formula; system; theory; total Hirshfeld charge of the NH2 moiety [e]; q_min (Hirshfeld, one C atom without attached H) [e]; maximum partial charge (Hirshfeld) on one C with no bonded H neighbors [e]; lowest net Hirshfeld charge on any CH fragment [e]; most positive Hirshfeld charge on a single CH group [e]; Hirshfeld atomic charge of the N with no bonds to H [e]
gaseous 4-NCC6H4NH2⁺; doublet, cation of: 4-aminobenzonitrile; ωB97X-D3(BJ); 0.36; 0.09; 0.13; 0.10; 0.12; -0.12